{"formula": "stepped 4H-SiC(000-1) surface with bilayer steps, H-terminated except at the reaction site", "case": "reaction Al(CH3)3(g) → Al(CH3)2* + CH3* (dissociative adsorption; Al(CH3)2 goes to the C atom and CH3 to the Si atom) at an atom of a step's edge and a top atom bonded to it (bare Si and bare C), 2.62 nm² slab cell", "xc": "r2SCAN+rVV10", "d_Al-C (new bond, final state) [Å]": 1.95, "d_C-Si (new bond, final state) [Å]": 1.90}
{"formula": "low-cristobalite SiO2(101) with 4.9 single silanol groups per square nanometre", "case": "reaction O-AlEt2* → O-Al(CH2CH2)* + C2H6 (hydrogen transfer between ligands; following O-H* + AlEt3 → O-AlEt2* + C2H6; the grafted Al is bonded to one O and one OH of the surface), 1.63 nm² slab cell", "xc": "r2SCAN+rVV10", "d_Al-C (new bond, final state) [Å]": 1.89}